VMg4O5 (#87)
functional: r2SCAN+U and HSE06
ε(0): 10